Q: What does r2SCAN molecular dynamics give for the recoil ejection of As from the surface of bare (110)-oriented GaAs surface (kick 25° from the outward normal at a random open azimuth to the As atom, which has 3 As-Ga bonds to the surface and is outermost, 1.35 nm² cell at 0 K, one trajectory after a recoil of 9.215 eV)?
A: The maximum force opposing ejection of the As atom is 3.18 eV/Å, the vertical distance risen by As at the point of strongest force is 1.42 Å, the zenith angle of the direction of travel as the ejected As clears the surface is 57 degrees, the tangential kinetic energy of the arsenic atom as it breaks free of the surface is 1.40 eV, the Ek(slab) when the As gets clear of the surface is 0.76 eV and the maximum slab-atom displacement d_max as the As clears the surface is 1.76 Å.